{"compound": "Cu1 Ir1 Ti1", "space_group": "I4mm", "method": "PBE", "formation energy per atom [eV/atom]": -0.49}
{"compound": "Al2 S4 Zn1", "space_group": "I-4", "method": "PBE", "formation energy per atom [eV/atom]": -1.02}
{"compound": "Ce3B10C4", "space_group": "Amm2", "method": "r2SCAN", "formation energy per atom [eV/atom]": -0.49}
{"compound": "La2 Mn2 O3 S2", "space_group": "I4/mmm", "method": "r2SCAN", "formation energy per atom [eV/atom]": -2.59}